Calculated properties

When HfO2 in the polar orthorhombic Pca2_1 structure with S substituted on 1.56% of the anion sites (stress-free, Hf32O63S cell) is calculated with HSE06 (remark: not checked against measurements), the theoretical electronic band gap (counting any defect levels) is 5.01 eV.
When polar orthorhombic (Pca21) Hf0.5Zr0.5O2 with Zn on 3.12% of the cation sites and compensating vacancies on 1.56% of the O sites ((111) film at 0% biaxial strain, one quasi-random Zr16Hf15ZnO63 cell, uniform polarization reversal with the polar and spacer layers swapping roles) is calculated with HSE06 on r2SCAN+rVV10 geometries, the theoretical electronic band gap (at the transition state) is 5.44 eV.
We ran HSE06 on r2SCAN+rVV10 geometries on an antiparallel bilayer of CdI2-type ZnBr2 on ZrS2 in AbC AcB stacking (sites lettered from the bottom, anions in capitals, strained to a common lattice) (remark: not checked against measurements) and found that its theoretical electronic band gap is 2.09 eV.
We ran HSE06 on r2SCAN+rVV10 geometries on planar-constrained hexagonal h-AlN with 4.17% of the cations replaced by Li and 8.33% by Si (stress-free, one quasi-random Al42Si4Li2N48 cell) (remark: this method missed its lab check) and found that its theoretical electronic band gap (counting any defect levels) is 4.53 eV.
When Hf0.5Zr0.5O2 (polar orthorhombic, No. 29) doped with Ge and Ce on 6.25% and 6.25% of the cation sites respectively (stress-free, one quasi-random Hf14Zr14Ge2Ce2O64 cell, lowest unconstrained path found for polarization reversal in 32 formula units) is calculated with HSE06 on r2SCAN+rVV10 geometries, the theoretical electronic band gap (at the transition state) is 3.95 eV.
We ran HSE06 on r2SCAN+rVV10 geometries on rutile TiO2 with 1 Ti replaced by Zn and 2 interstitial hydrogen in a supercell of 16 formula units (lowest arrangement found, stress-free, space group P-1) (remark: not checked against measurements; the rutile cell can't hold a distortion that may lower it) and found that its theoretical electronic band gap is 3.61 eV.
We ran HSE06 on r2SCAN+rVV10 geometries on C-substituted o-Hf0.5Zr0.5O2 (Pca2₁, polar) with C on 3.12% of anion sites and compensating vacancies on 3.12% of O sites (stress-free, one quasi-random Hf16Zr16C2O60 cell, uniform polarization reversal with the polar and spacer layers swapping roles) and found that its theoretical electronic band gap (at the transition state) is 3.31 eV.
When K-doped perovskite SrHfO3 with 1 V_O (2 K_Sr per 8 f.u.) (lowest arrangement found, stress-free, space group Pm) is calculated with DD-PBE0 on r2SCAN+rVV10 geometries (remark: not checked against measurements), the theoretical electronic band gap is 4.77 eV.